DFT results

r2SCAN+rVV10 gives (3-aminopropyl)triethoxysilane adsorbed on α-cristobalite SiO2(101) with 2.4 OSiMe3 and 2.4 OH per nm² (coverage 0.61 per nm², intact) (remark: one of several forms of this termination) a surface deformation energy of 0.46 eV, an adsorbate deformation energy of 0.12 eV, an adsorbate-surface interaction energy relative to the deformed fragments of -2.00 eV and an Ec^nl contribution to E_ads of -0.79 eV.